Computed values

hydroxylated m-HfO2(001) slab with 7.6 bridge-bonded OH per nm² of surface, O atom (in C5HF6O2; bonded to C, and to Hf of the surface) of reacted hexafluoroacetylacetone (enol) (split into C5HF6O2 (on Hf) and H (on O)), coverage 0.95 per nm²
functional: r²SCAN+rVV10
remark: other products may be lower
oxygen–carbon bond length: 1.26 Å
adsorbate–substrate bond distance d(O–Hf): 2.21 Å
vertical offset Δz from the highest non-H atom of the pre-adsorption surface: 1.0 Å